Calculated properties

Task: estimate the r2SCAN meta-GGA result for C-site W in silicon carbodiimide nitride in Aea2.
Answer: distance from the W atom to its nearest neighbour, N (charge -4) 1.81 Å and displacement of the W atom from the lattice site (charge -4) 1.57 Å